Relaxed structures from a DFT study of an adlayer of acac on Al/Ru-terminated RuAl(110)

They can include metastable forms and reference structures, such as a clean host or a free molecule. Learned potentials proposed many of the starting structures, and made any amorphous part.

A slab (Al56C10H14O4Ru56), relaxed in rev-vdW-DF2 with the first 56 atoms held:
140
Lattice="14.6617 0 0 -4.8872 12.0953 0 0 0 27.5" pbc="T T F"
Al 3.665 0 6
Al 10.996 0 6
Ru 1.222 0.864 6
Ru 8.553 0.864 6
Al 6.109 1.728 6
Al 13.44 1.728 6
Ru 3.665 2.592 6
Ru 10.996 2.592 6
Al 1.222 3.456 6
Al 8.553 3.456 6
Ru -1.222 4.32 6
Ru 6.109 4.32 6
Al 3.665 5.184 6
Al 10.996 5.184 6
Ru 1.222 6.048 6
Ru 8.553 6.048 6
Al -1.222 6.912 6
Al 6.109 6.912 6
Ru 3.665 7.776 6
Ru 10.996 7.776 6
Al 1.222 8.639 6
Al 8.553 8.639 6
Ru -1.222 9.503 6
Ru 6.109 9.503 6
Al -3.665 10.367 6
Al 3.665 10.367 6
Ru 1.222 11.231 6
Ru 8.553 11.231 6
Al 0 0 8.116
Al 7.331 0 8.116
Ru 4.887 0.864 8.116
Ru 12.218 0.864 8.116
Al 2.444 1.728 8.116
Al 9.774 1.728 8.116
Ru 0 2.592 8.116
Ru 7.331 2.592 8.116
Al 4.887 3.456 8.116
Al 12.218 3.456 8.116
Ru 2.444 4.32 8.116
Ru 9.774 4.32 8.116
Al 0 5.184 8.116
Al 7.331 5.184 8.116
Ru -2.444 6.048 8.116
Ru 4.887 6.048 8.116
Al 2.444 6.912 8.116
Al 9.774 6.912 8.116
Ru 0 7.776 8.116
Ru 7.331 7.776 8.116
Al -2.444 8.639 8.116
Al 4.887 8.639 8.116
Ru 2.444 9.503 8.116
Ru 9.774 9.503 8.116
Al 0 10.367 8.116
Al 7.331 10.367 8.116
Ru -2.444 11.231 8.116
Ru 4.887 11.231 8.116
Al 3.677 0 10.198
Ru 8.544 0.854 10.197
Al 6.107 1.732 10.201
Al 13.438 1.729 10.18
Ru 3.659 2.589 10.234
Al 8.54 3.45 10.185
Ru 6.103 4.318 10.208
Al 3.673 5.179 10.173
Al 10.987 5.173 10.235
Ru 8.555 6.039 10.233
Al -1.205 6.928 10.18
Al 6.116 6.907 10.179
Ru 3.682 7.778 10.189
Ru 10.969 7.768 10.242
Al 1.231 8.643 10.208
Al 8.538 8.641 10.215
Ru -1.201 9.511 10.195
Ru 6.106 9.5 10.205
Al -3.675 10.368 10.202
Al 3.667 10.366 10.213
Ru 1.232 11.236 10.205
Ru 8.549 11.22 10.212
Al 6.099 12.089 10.188
Ru 1.239 0.876 10.27
Ru 10.997 2.591 10.27
Al 1.241 3.474 10.262
Ru -1.227 4.324 10.271
Ru 1.216 6.043 10.255
Ru 12.256 0.782 12.254
Ru 4.911 0.853 12.298
Al 9.766 1.685 12.32
Ru 7.352 2.56 12.285
Ru 0.014 2.653 12.349
Al 4.922 3.437 12.331
Al 7.326 5.151 12.316
Ru 4.908 6.048 12.267
Ru -2.46 6.107 12.312
Al 2.477 6.932 12.276
Ru -0.003 7.807 12.294
Ru 7.231 7.776 12.281
Al -2.427 8.646 12.253
Al 4.84 8.653 12.341
Ru 2.451 9.499 12.307
Ru 9.746 9.515 12.315
Al 7.321 10.328 12.342
Al 0.038 10.359 12.328
Ru -2.382 11.179 12.271
Ru 4.903 11.237 12.303
Al -4.86 12.047 12.323
Al 2.503 1.701 12.437
Al 12.253 3.389 12.425
Ru 2.534 4.367 12.413
Ru 9.766 4.377 12.37
Al -0.046 5.197 12.392
Al 9.648 6.921 12.383
Al 2.469 12.082 12.352
O 1.208 1.672 13.887
O 11.003 3.433 13.908
O 10.179 7.603 14.02
O 0.399 5.824 14.069
C 0.763 2.914 14.325
C 10.563 4.684 14.317
C 11.653 5.694 14.35
C 11.434 7.108 14.321
C 1.864 3.914 14.416
C 1.655 5.329 14.378
H -2.104 5.387 14.898
H 2.475 7.267 14.945
H -2.413 9.05 14.887
H 2.72 3.586 15.024
C -2.414 8.001 15.226
H 13.659 2.098 15.281
H 8.809 3.89 15.306
C 2.441 6.226 15.305
H -1.376 7.646 15.306
H 3.469 5.865 15.44
C -0.218 2.843 15.47
C 9.585 4.65 15.467
H -0.683 3.826 15.63
H 9.111 5.634 15.588
H -2.882 7.986 16.227
H 1.928 6.239 16.284
H 0.32 2.567 16.396
H 10.131 4.409 16.398

A slab (Al56C15H21O6Ru56), relaxed in rev-vdW-DF2 with the first 56 atoms held:
154
Lattice="14.6617 0 0 -4.8872 12.0953 0 0 0 27.5" pbc="T T F"
Al 3.665 0 6
Al 10.996 0 6
Ru 1.222 0.864 6
Ru 8.553 0.864 6
Al 6.109 1.728 6
Al 13.44 1.728 6
Ru 3.665 2.592 6
Ru 10.996 2.592 6
Al 1.222 3.456 6
Al 8.553 3.456 6
Ru -1.222 4.32 6
Ru 6.109 4.32 6
Al 3.665 5.184 6
Al 10.996 5.184 6
Ru 1.222 6.048 6
Ru 8.553 6.048 6
Al -1.222 6.912 6
Al 6.109 6.912 6
Ru 3.665 7.776 6
Ru 10.996 7.776 6
Al 1.222 8.639 6
Al 8.553 8.639 6
Ru -1.222 9.503 6
Ru 6.109 9.503 6
Al -3.665 10.367 6
Al 3.665 10.367 6
Ru 1.222 11.231 6
Ru 8.553 11.231 6
Al 0 0 8.116
Al 7.331 0 8.116
Ru 4.887 0.864 8.116
Ru 12.218 0.864 8.116
Al 2.444 1.728 8.116
Al 9.774 1.728 8.116
Ru 0 2.592 8.116
Ru 7.331 2.592 8.116
Al 4.887 3.456 8.116
Al 12.218 3.456 8.116
Ru 2.444 4.32 8.116
Ru 9.774 4.32 8.116
Al 0 5.184 8.116
Al 7.331 5.184 8.116
Ru -2.444 6.048 8.116
Ru 4.887 6.048 8.116
Al 2.444 6.912 8.116
Al 9.774 6.912 8.116
Ru 0 7.776 8.116
Ru 7.331 7.776 8.116
Al -2.444 8.639 8.116
Al 4.887 8.639 8.116
Ru 2.444 9.503 8.116
Ru 9.774 9.503 8.116
Al 0 10.367 8.116
Al 7.331 10.367 8.116
Ru -2.444 11.231 8.116
Ru 4.887 11.231 8.116
Al 1.212 3.458 10.146
Al 8.541 8.634 10.14
Al 3.687 10.371 10.147
Al 3.672 0.005 10.233
Al 11.007 0 10.198
Ru 1.185 0.847 10.241
Ru 8.572 0.875 10.18
Al 6.105 1.72 10.23
Al 13.423 1.73 10.2
Ru 3.688 2.601 10.242
Ru 10.994 2.595 10.202
Al 8.56 3.46 10.193
Ru -1.235 4.319 10.21
Ru 6.117 4.324 10.217
Al 11.006 5.181 10.215
Ru 8.547 6.041 10.177
Al -1.215 6.903 10.207
Al 6.107 6.91 10.166
Ru 11.008 7.772 10.25
Al 1.227 8.659 10.247
Ru 6.115 9.506 10.194
Ru 8.557 11.226 10.23
Al 3.67 5.167 10.272
Ru 1.263 6.057 10.295
Ru 3.644 7.761 10.299
Ru -1.239 9.504 10.253
Al -3.695 10.347 10.26
Ru 1.208 11.233 10.259
Al 2.448 1.695 12.219
Al 9.745 6.851 12.248
Ru 7.327 7.788 12.228
Al 7.357 0.056 12.254
Ru 12.192 0.895 12.299
Al 9.794 1.7 12.338
Ru 7.429 2.585 12.276
Ru -0.006 2.668 12.255
Al 4.994 3.429 12.329
Al 12.213 3.48 12.338
Ru 9.775 4.301 12.302
Al -0.034 5.219 12.298
Al 7.377 5.196 12.304
Ru -2.435 6.047 12.335
Ru 0.045 7.874 12.349
Al 4.935 8.649 12.309
Al -0.109 10.403 12.349
Al 7.28 10.408 12.331
Ru 4.878 11.225 12.264
Al 14.543 0.044 12.41
Ru 4.891 0.871 12.383
Ru 2.383 4.22 12.404
Ru 4.968 5.949 12.355
Al -2.386 8.643 12.372
Ru 9.621 9.389 12.381
Ru 2.532 9.617 12.363
Ru -2.578 11.159 12.377
Al 2.522 6.913 12.583
O 1.164 6.978 13.937
O 0.436 11.157 13.949
O -3.838 12.019 13.916
O 4.519 2.692 13.963
O 3.906 6.884 13.979
O -2.941 7.865 13.958
C 1.715 10.656 14.249
C 3.284 3.232 14.323
C 4.286 5.602 14.328
C 0.781 8.246 14.334
C 10.436 8.332 14.269
C -3.388 10.775 14.329
C 3.14 4.655 14.377
C 1.902 9.229 14.354
C 10.204 9.747 14.386
H 9.681 6.36 14.841
H 7.382 0.51 14.859
H 2.399 1.357 14.979
H 2.296 5.008 14.989
H 2.756 8.921 14.976
H 9.343 10.025 15.013
C 9.694 7.401 15.205
C 2.47 11.558 15.203
C 2.517 2.392 15.309
H 6.114 6.265 15.269
H 3.503 11.211 15.346
H -1.532 11.376 15.324
C 5.309 5.535 15.436
H -1.046 7.657 15.36
H 8.657 7.734 15.355
H 1.518 2.814 15.49
H 5.74 4.527 15.499
C -0.12 8.22 15.54
C -2.47 10.842 15.527
H -0.362 9.243 15.844
H -2.242 9.825 15.859
H 10.22 7.399 16.177
H 1.943 11.549 16.176
H 3.082 2.382 16.26
H -3.008 11.356 16.345
H 4.816 5.763 16.4
H 0.437 7.74 16.366

A slab (Al56C15H21O6Ru56), relaxed in rev-vdW-DF2 with the first 56 atoms held:
154
Lattice="14.6617 0 0 -4.8872 12.0953 0 0 0 27.5" pbc="T T F"
Al 3.665 0 6
Al 10.996 0 6
Ru 1.222 0.864 6
Ru 8.553 0.864 6
Al 6.109 1.728 6
Al 13.44 1.728 6
Ru 3.665 2.592 6
Ru 10.996 2.592 6
Al 1.222 3.456 6
Al 8.553 3.456 6
Ru -1.222 4.32 6
Ru 6.109 4.32 6
Al 3.665 5.184 6
Al 10.996 5.184 6
Ru 1.222 6.048 6
Ru 8.553 6.048 6
Al -1.222 6.912 6
Al 6.109 6.912 6
Ru 3.665 7.776 6
Ru 10.996 7.776 6
Al 1.222 8.639 6
Al 8.553 8.639 6
Ru -1.222 9.503 6
Ru 6.109 9.503 6
Al -3.665 10.367 6
Al 3.665 10.367 6
Ru 1.222 11.231 6
Ru 8.553 11.231 6
Al 0 0 8.116
Al 7.331 0 8.116
Ru 4.887 0.864 8.116
Ru 12.218 0.864 8.116
Al 2.444 1.728 8.116
Al 9.774 1.728 8.116
Ru 0 2.592 8.116
Ru 7.331 2.592 8.116
Al 4.887 3.456 8.116
Al 12.218 3.456 8.116
Ru 2.444 4.32 8.116
Ru 9.774 4.32 8.116
Al 0 5.184 8.116
Al 7.331 5.184 8.116
Ru -2.444 6.048 8.116
Ru 4.887 6.048 8.116
Al 2.444 6.912 8.116
Al 9.774 6.912 8.116
Ru 0 7.776 8.116
Ru 7.331 7.776 8.116
Al -2.444 8.639 8.116
Al 4.887 8.639 8.116
Ru 2.444 9.503 8.116
Ru 9.774 9.503 8.116
Al 0 10.367 8.116
Al 7.331 10.367 8.116
Ru -2.444 11.231 8.116
Ru 4.887 11.231 8.116
Al 1.212 3.457 10.148
Al 8.541 8.635 10.139
Al 3.687 10.37 10.146
Al 3.672 0.005 10.233
Al 11.007 -0.001 10.199
Ru 1.186 0.845 10.241
Ru 8.572 0.875 10.18
Al 6.105 1.72 10.23
Al 13.424 1.73 10.199
Ru 3.688 2.601 10.242
Ru 10.995 2.594 10.202
Al 8.561 3.46 10.192
Ru -1.234 4.319 10.209
Ru 6.118 4.323 10.217
Al 11.007 5.18 10.216
Ru 8.547 6.041 10.177
Al -1.214 6.903 10.207
Al 6.108 6.909 10.166
Ru 11.008 7.771 10.25
Al 1.227 8.658 10.25
Ru 6.116 9.505 10.195
Ru 8.557 11.226 10.229
Al 3.671 5.167 10.271
Ru 1.263 6.057 10.294
Ru 3.645 7.76 10.3
Ru -1.238 9.504 10.253
Al -3.694 10.347 10.262
Ru 1.208 11.232 10.259
Al 2.446 1.696 12.22
Al 9.748 6.847 12.249
Ru 7.331 7.79 12.226
Al 7.356 0.057 12.254
Ru 12.194 0.897 12.298
Al 9.795 1.698 12.339
Ru 7.431 2.586 12.276
Ru -0.009 2.664 12.256
Al 4.995 3.427 12.329
Al 12.212 3.482 12.338
Ru 9.775 4.298 12.303
Al -0.031 5.213 12.297
Al 7.377 5.197 12.304
Ru -2.431 6.048 12.334
Al 4.937 8.646 12.31
Al -0.108 10.399 12.347
Al 7.28 10.411 12.33
Ru 4.876 11.222 12.264
Al 14.543 0.04 12.408
Ru 4.89 0.869 12.381
Ru 2.387 4.223 12.402
Ru 4.968 5.948 12.354
Ru 0.045 7.87 12.353
Al -2.385 8.644 12.37
Ru 9.619 9.385 12.381
Ru 2.535 9.617 12.364
Ru -2.577 11.16 12.381
Al 2.524 6.913 12.584
O 1.166 6.979 13.939
O 0.433 11.156 13.947
O -3.843 12.017 13.918
O 4.52 2.692 13.962
O 3.909 6.883 13.981
O -2.94 7.865 13.956
C 1.715 10.658 14.247
C 3.285 3.232 14.32
C 4.288 5.601 14.328
C 0.784 8.246 14.336
C 10.436 8.328 14.267
C -3.393 10.772 14.329
C 3.141 4.656 14.377
C 1.904 9.231 14.354
C 10.199 9.743 14.385
H 9.687 6.354 14.843
H 7.38 0.513 14.858
H 2.41 1.354 14.986
H 2.297 5.009 14.988
H 2.757 8.924 14.978
H 9.339 10.02 15.013
C 9.696 7.397 15.204
C 2.467 11.56 15.202
C 2.519 2.393 15.31
H 6.117 6.259 15.273
H 3.499 11.213 15.347
H -1.536 11.374 15.321
C 5.311 5.531 15.438
H -1.046 7.663 15.361
H 8.658 7.726 15.353
H 1.518 2.809 15.486
H 5.74 4.522 15.499
C -0.119 8.222 15.541
C -2.473 10.839 15.525
H -0.358 9.246 15.846
H -2.242 9.821 15.856
H 10.222 7.399 16.177
H 1.938 11.551 16.173
H 3.083 2.395 16.262
H -3.009 11.351 16.346
H 4.817 5.759 16.401
H 0.437 7.742 16.369

A slab (Al56C15H21O6Ru56), relaxed in rev-vdW-DF2 with the first 56 atoms held:
154
Lattice="14.6617 0 0 -4.8872 12.0953 0 0 0 27.5" pbc="T T F"
Al 3.665 0 6
Al 10.996 0 6
Ru 1.222 0.864 6
Ru 8.553 0.864 6
Al 6.109 1.728 6
Al 13.44 1.728 6
Ru 3.665 2.592 6
Ru 10.996 2.592 6
Al 1.222 3.456 6
Al 8.553 3.456 6
Ru -1.222 4.32 6
Ru 6.109 4.32 6
Al 3.665 5.184 6
Al 10.996 5.184 6
Ru 1.222 6.048 6
Ru 8.553 6.048 6
Al -1.222 6.912 6
Al 6.109 6.912 6
Ru 3.665 7.776 6
Ru 10.996 7.776 6
Al 1.222 8.639 6
Al 8.553 8.639 6
Ru -1.222 9.503 6
Ru 6.109 9.503 6
Al -3.665 10.367 6
Al 3.665 10.367 6
Ru 1.222 11.231 6
Ru 8.553 11.231 6
Al 0 0 8.116
Al 7.331 0 8.116
Ru 4.887 0.864 8.116
Ru 12.218 0.864 8.116
Al 2.444 1.728 8.116
Al 9.774 1.728 8.116
Ru 0 2.592 8.116
Ru 7.331 2.592 8.116
Al 4.887 3.456 8.116
Al 12.218 3.456 8.116
Ru 2.444 4.32 8.116
Ru 9.774 4.32 8.116
Al 0 5.184 8.116
Al 7.331 5.184 8.116
Ru -2.444 6.048 8.116
Ru 4.887 6.048 8.116
Al 2.444 6.912 8.116
Al 9.774 6.912 8.116
Ru 0 7.776 8.116
Ru 7.331 7.776 8.116
Al -2.444 8.639 8.116
Al 4.887 8.639 8.116
Ru 2.444 9.503 8.116
Ru 9.774 9.503 8.116
Al 0 10.367 8.116
Al 7.331 10.367 8.116
Ru -2.444 11.231 8.116
Ru 4.887 11.231 8.116
Al 8.536 8.631 10.15
Al 3.675 10.366 10.145
Al 3.665 0.01 10.21
Ru 8.561 0.864 10.185
Al 6.102 1.73 10.222
Ru 3.682 2.598 10.205
Al 8.54 3.436 10.178
Al 1.227 3.459 10.177
Ru 6.109 4.319 10.199
Al 3.677 5.183 10.19
Al 11.012 5.202 10.23
Ru 8.535 6.031 10.184
Ru 1.252 6.069 10.239
Al -1.229 6.912 10.217
Al 6.098 6.909 10.199
Ru 3.66 7.781 10.226
Ru 6.104 9.495 10.199
Ru 1.214 11.24 10.25
Ru 8.556 11.226 10.241
Al 6.11 12.078 10.163
Ru 1.213 0.871 10.262
Al 13.454 1.734 10.251
Ru 10.994 2.583 10.263
Ru -1.252 4.303 10.261
Ru 11.007 7.785 10.254
Al 1.246 8.665 10.263
Ru -1.212 9.512 10.259
Al -3.681 10.358 10.259
Ru 9.621 4.369 12.24
Al 0.025 5.18 12.225
Ru 4.87 11.243 12.227
Al 7.341 0.069 12.268
Ru 12.258 0.797 12.311
Ru 4.852 0.868 12.337
Al 2.457 1.751 12.29
Ru 7.363 2.608 12.303
Al 4.919 3.421 12.331
Ru 2.49 4.286 12.265
Al 7.253 5.222 12.342
Ru 4.872 6.023 12.295
Al 9.762 6.88 12.259
Ru 7.337 7.772 12.267
Al -2.367 8.645 12.345
Al 4.932 8.608 12.329
Al 7.279 10.357 12.303
Al 9.754 1.711 12.363
Ru -0.004 2.654 12.43
Al 12.041 3.548 12.408
Ru -2.405 6.087 12.353
Al 2.536 6.915 12.403
Ru 0.107 7.845 12.375
Ru 9.659 9.398 12.383
Ru 2.583 9.626 12.39
Al -0.057 10.363 12.355
Ru -2.517 11.174 12.384
Al 9.731 12.084 12.369
O 11.394 2.206 13.728
O 12.724 4.45 13.912
O 1.367 6.982 13.915
O -3.783 12.044 13.912
O -2.874 7.897 13.962
O 0.453 11.133 13.958
C 12.468 1.523 14.296
C -0.792 3.721 14.276
C 0.907 8.225 14.325
C 10.51 8.357 14.285
C 1.738 10.67 14.277
C -3.323 10.805 14.333
C 13.731 2.286 14.369
C 1.974 9.255 14.392
C 10.272 9.771 14.382
H 7.359 0.547 14.875
H 9.779 6.382 14.866
H -0.167 1.787 14.978
H 0.375 5.407 15.027
H 2.83 8.978 15.025
H 9.403 10.046 15.002
H 11.216 0.019 15.196
C 9.781 7.424 15.227
C 2.465 11.598 15.228
C 0.067 4.398 15.32
H -0.924 7.543 15.301
H -1.513 11.506 15.327
C 12.111 0.61 15.438
H 8.741 7.744 15.383
H 3.503 11.272 15.384
H 0.972 3.805 15.513
C -0.029 8.146 15.506
C -2.412 10.909 15.531
H 8.055 12.018 15.652
H -0.331 9.158 15.794
H -2.118 9.907 15.86
H 10.316 7.43 16.195
H 1.93 11.584 16.196
H 11.916 1.206 16.348
H -0.519 4.473 16.255
H 0.521 7.698 16.355
H -2.978 11.387 16.353

A slab (Al56C15H21O6Ru56), relaxed in rev-vdW-DF2 with the first 56 atoms held:
154
Lattice="14.6617 0 0 -4.8872 12.0953 0 0 0 27.5" pbc="T T F"
Al 3.665 0 6
Al 10.996 0 6
Ru 1.222 0.864 6
Ru 8.553 0.864 6
Al 6.109 1.728 6
Al 13.44 1.728 6
Ru 3.665 2.592 6
Ru 10.996 2.592 6
Al 1.222 3.456 6
Al 8.553 3.456 6
Ru -1.222 4.32 6
Ru 6.109 4.32 6
Al 3.665 5.184 6
Al 10.996 5.184 6
Ru 1.222 6.048 6
Ru 8.553 6.048 6
Al -1.222 6.912 6
Al 6.109 6.912 6
Ru 3.665 7.776 6
Ru 10.996 7.776 6
Al 1.222 8.639 6
Al 8.553 8.639 6
Ru -1.222 9.503 6
Ru 6.109 9.503 6
Al -3.665 10.367 6
Al 3.665 10.367 6
Ru 1.222 11.231 6
Ru 8.553 11.231 6
Al 0 0 8.116
Al 7.331 0 8.116
Ru 4.887 0.864 8.116
Ru 12.218 0.864 8.116
Al 2.444 1.728 8.116
Al 9.774 1.728 8.116
Ru 0 2.592 8.116
Ru 7.331 2.592 8.116
Al 4.887 3.456 8.116
Al 12.218 3.456 8.116
Ru 2.444 4.32 8.116
Ru 9.774 4.32 8.116
Al 0 5.184 8.116
Al 7.331 5.184 8.116
Ru -2.444 6.048 8.116
Ru 4.887 6.048 8.116
Al 2.444 6.912 8.116
Al 9.774 6.912 8.116
Ru 0 7.776 8.116
Ru 7.331 7.776 8.116
Al -2.444 8.639 8.116
Al 4.887 8.639 8.116
Ru 2.444 9.503 8.116
Ru 9.774 9.503 8.116
Al 0 10.367 8.116
Al 7.331 10.367 8.116
Ru -2.444 11.231 8.116
Ru 4.887 11.231 8.116
Al 1.232 3.462 10.147
Al 6.088 6.905 10.144
Al 1.204 8.632 10.135
Al 3.666 0.009 10.238
Ru 1.226 0.858 10.175
Ru 8.569 0.858 10.227
Al 6.127 1.723 10.202
Al 13.429 1.726 10.193
Ru 3.692 2.597 10.241
Ru 11.011 2.601 10.205
Al 8.558 3.453 10.203
Ru 6.11 4.327 10.221
Al 11 5.194 10.167
Ru 8.547 6.05 10.204
Ru 10.999 7.77 10.227
Al 8.57 8.641 10.22
Ru -1.243 9.516 10.236
Ru 6.092 9.51 10.248
Al -3.688 10.363 10.223
Al 3.649 10.364 10.168
Ru 1.218 11.245 10.183
Ru 8.531 11.215 10.248
Al 11.023 0.031 10.26
Ru -1.203 4.34 10.276
Al 3.651 5.175 10.295
Ru 1.22 6.044 10.267
Al -1.204 6.929 10.285
Ru 3.638 7.755 10.277
Al -0.006 0.069 12.244
Al 2.47 1.625 12.248
Ru 0.072 2.609 12.227
Ru 7.297 7.601 12.218
Ru 2.377 9.455 12.203
Al -0.028 10.478 12.245
Ru 4.975 0.907 12.345
Al 9.828 1.814 12.317
Ru 7.396 2.49 12.293
Al 12.264 3.387 12.327
Al 4.981 3.51 12.317
Ru 9.856 4.352 12.272
Al 7.399 5.038 12.319
Al 9.771 6.939 12.302
Al -2.518 8.599 12.307
Al 4.83 8.7 12.335
Ru 9.735 9.537 12.348
Ru -2.508 11.213 12.33
Ru 4.831 11.351 12.318
Al 2.423 12.009 12.3
Ru 2.365 4.172 12.429
Ru 4.95 6.032 12.41
Ru -2.459 6.09 12.397
Ru 0.105 7.922 12.417
Al 7.282 10.195 12.355
Ru 12.232 0.856 12.484
Al 0.036 5.236 12.467
Al 2.419 6.826 12.478
O 5.84 9.991 13.71
O 4.576 2.71 13.932
O -2.1 9.405 13.92
O 8.391 10.436 13.851
O -1.201 5.25 13.964
O 3.675 6.851 13.977
C 8.139 11.775 14.238
C 3.301 3.167 14.293
C 4.155 5.603 14.344
C -1.674 6.506 14.329
C -0.822 8.942 14.276
C 5.587 11.228 14.308
C 11.635 0.046 14.417
C 3.077 4.58 14.416
C -0.596 7.529 14.408
H -0.079 10.918 14.843
H 0.406 0.047 14.896
H 2.588 1.192 14.882
H 11.456 0.877 15.109
H 2.249 4.862 15.085
H 0.229 7.252 15.084
C 2.596 2.231 15.25
C -0.108 9.883 15.223
H 3.734 10.553 15.167
C 14.033 0.182 15.251
H 11.226 5.698 15.298
H 5.923 6.41 15.301
H 1.561 2.554 15.428
H 0.922 9.547 15.409
C 4.591 11.186 15.436
H 13.874 1.248 15.466
C 5.164 5.633 15.47
C 11.983 6.477 15.46
H 11.485 7.453 15.546
H 5.659 4.657 15.557
H 9.113 0.102 15.665
H 3.149 2.237 16.208
H -0.666 9.902 16.177
H 9.037 11.692 16.182
H 5.072 10.775 16.342
H 4.642 5.847 16.422
H -2.151 6.27 16.411

A slab (Al56C20H28O8Ru56), relaxed in rev-vdW-DF2 with the first 56 atoms held:
168
Lattice="14.6617 0 0 -4.8872 12.0953 0 0 0 27.5" pbc="T T F"
Al 3.665 0 6
Al 10.996 0 6
Ru 1.222 0.864 6
Ru 8.553 0.864 6
Al 6.109 1.728 6
Al 13.44 1.728 6
Ru 3.665 2.592 6
Ru 10.996 2.592 6
Al 1.222 3.456 6
Al 8.553 3.456 6
Ru -1.222 4.32 6
Ru 6.109 4.32 6
Al 3.665 5.184 6
Al 10.996 5.184 6
Ru 1.222 6.048 6
Ru 8.553 6.048 6
Al -1.222 6.912 6
Al 6.109 6.912 6
Ru 3.665 7.776 6
Ru 10.996 7.776 6
Al 1.222 8.639 6
Al 8.553 8.639 6
Ru -1.222 9.503 6
Ru 6.109 9.503 6
Al -3.665 10.367 6
Al 3.665 10.367 6
Ru 1.222 11.231 6
Ru 8.553 11.231 6
Al 0 0 8.116
Al 7.331 0 8.116
Ru 4.887 0.864 8.116
Ru 12.218 0.864 8.116
Al 2.444 1.728 8.116
Al 9.774 1.728 8.116
Ru 0 2.592 8.116
Ru 7.331 2.592 8.116
Al 4.887 3.456 8.116
Al 12.218 3.456 8.116
Ru 2.444 4.32 8.116
Ru 9.774 4.32 8.116
Al 0 5.184 8.116
Al 7.331 5.184 8.116
Ru -2.444 6.048 8.116
Ru 4.887 6.048 8.116
Al 2.444 6.912 8.116
Al 9.774 6.912 8.116
Ru 0 7.776 8.116
Ru 7.331 7.776 8.116
Al -2.444 8.639 8.116
Al 4.887 8.639 8.116
Ru 2.444 9.503 8.116
Ru 9.774 9.503 8.116
Al 0 10.367 8.116
Al 7.331 10.367 8.116
Ru -2.444 11.231 8.116
Ru 4.887 11.231 8.116
Al 8.541 8.639 10.139
Al 3.68 10.364 10.14
Al 3.675 0.009 10.241
Ru 8.562 0.865 10.179
Al 6.104 1.719 10.221
Ru 3.69 2.603 10.237
Ru 10.991 2.573 10.241
Al 8.552 3.446 10.163
Al 1.206 3.455 10.167
Ru 6.12 4.329 10.199
Al 11.011 5.202 10.217
Ru 8.545 6.041 10.172
Al -1.223 6.915 10.22
Al 6.103 6.913 10.164
Al 1.225 8.661 10.249
Ru 6.111 9.498 10.184
Ru 8.553 11.233 10.239
Al 6.104 12.073 10.162
Ru 1.201 0.866 10.25
Al 13.459 1.746 10.264
Ru -1.251 4.314 10.257
Al 3.672 5.171 10.267
Ru 1.277 6.059 10.283
Ru 3.637 7.766 10.296
Ru 11.011 7.789 10.252
Ru -1.23 9.515 10.258
Al -3.691 10.36 10.258
Ru 1.208 11.234 10.256
Al 2.437 1.721 12.225
Ru 9.644 4.369 12.233
Al 0.011 5.204 12.241
Al 9.749 6.884 12.242
Ru 7.326 7.78 12.226
Ru 4.871 11.226 12.229
Al 7.356 0.05 12.258
Ru 12.255 0.783 12.303
Ru 7.448 2.572 12.258
Al 5.011 3.456 12.279
Al 12.055 3.5 12.335
Al 7.302 5.217 12.298
Ru -2.438 6.071 12.342
Al 4.939 8.652 12.303
Al 7.274 10.352 12.304
Al 14.608 0.006 12.374
Ru 4.904 0.888 12.377
Al 9.79 1.689 12.373
Ru 2.427 4.241 12.409
Ru 4.941 5.976 12.351
Ru 0.069 7.88 12.358
Al -2.372 8.627 12.373
Ru 9.641 9.395 12.373
Ru 2.54 9.619 12.364
Al -0.094 10.41 12.352
Ru -2.562 11.157 12.395
Ru -0.027 2.684 12.494
Al 2.527 6.929 12.602
O 11.321 2.161 13.707
O 4.643 2.702 13.919
O 12.558 4.43 13.866
O -3.83 12.008 13.943
O 3.904 6.864 14.015
O 1.183 7.011 13.967
O -2.933 7.87 13.977
O 0.447 11.179 13.951
C 1.735 10.686 14.241
C 12.403 1.504 14.291
C 3.41 3.187 14.332
C -0.96 3.762 14.317
C 4.321 5.587 14.333
C 0.8 8.285 14.341
C 10.445 8.324 14.277
C -3.382 10.759 14.343
C 13.636 2.317 14.389
C 3.204 4.603 14.389
C 1.924 9.26 14.359
C 10.204 9.738 14.38
H 9.699 6.346 14.84
H 7.395 0.545 14.852
H 2.763 1.231 14.97
H -0.265 1.848 15.028
H 2.358 4.925 15.014
H 2.775 8.952 14.988
H 9.331 10.015 14.993
H 0.02 5.53 15.127
C 9.698 7.387 15.204
C 2.486 11.592 15.196
H 6.3 12.057 15.176
C 2.765 2.265 15.328
H 6.141 6.289 15.262
H 8.657 7.712 15.342
H 3.52 11.247 15.337
C 12.055 0.585 15.433
C -0.292 4.524 15.434
C 5.362 5.532 15.427
H -1.05 7.746 15.364
H -1.513 11.291 15.356
H 5.828 4.537 15.464
C -0.112 8.29 15.541
H 1.738 2.554 15.57
C -2.479 10.807 15.553
H 8.019 12.024 15.665
H 0.574 3.993 15.841
H -0.336 9.324 15.822
H -2.302 9.787 15.908
H -1.039 4.63 16.242
H 10.215 7.39 16.181
H 1.961 11.579 16.169
H 11.822 1.178 16.337
H 3.37 2.299 16.254
H 4.877 5.725 16.402
H 0.428 7.818 16.383
H -3.001 11.362 16.355
